Simulation summary

- single interstitial Be atom in a-Ru72B28, seeded in the largest open-volume sites and relaxed, site-averaged: DFT (r2SCAN) (remark: a learned potential made the glass) magnetic moment on Be at its relaxed site 0 Bohr magnetons, d_NN of Be at its relaxed site 2.07 angstrom
- Be at an Ti site in a-Ti47N33O20, mean of the per-site values: DFT (r2SCAN) (remark: a learned potential made the glass) atomic magnetic moment of Be 0 Bohr magnetons, NN distance around Be 1.66 angstrom